B3 AlAs, at a pressure of 6 GPa by PBEsol -> compression modulus 97 GPa; vs measured: AlAs (zincblende, F-43m) at ambient pressure: bulk modulus = 77 GPa
InGa2Al2Sb5 (space group Imm2) by r2SCAN -> compression modulus 52 GPa
Cs4TlBr5 (space group I4) by PBEsol -> compression modulus 13 GPa
Hf5NbAu2 (space group P-4m2) by PET-OMAD-S (machine-learned potential) -> compression modulus 136 GPa
V3Pd2 (space group I4/mmm) by HSE06 -> compression modulus 194 GPa
Ba6Sr2MgCa3 (space group Imm2) by r2SCAN -> compression modulus 11 GPa
YRhPO (space group P4/nmm) by PBEsol -> compression modulus 120 GPa
Gd3ScS (space group Pm-3m) by r2SCAN -> compression modulus 55 GPa
Hg2Zn4SeTe5 (space group P3m1) by SOGGA -> compression modulus 50 GPa
NbZrTa2Si2 (space group Fmm2) by PBEsol -> compression modulus 195 GPa
Ag2FeInO4 (space group C2/m) by MACE-MPA-0 (machine-learned potential) -> compression modulus 115 GPa
Ba2GaBiO6 (space group Fm-3m) by PBEsol -> compression modulus 130 GPa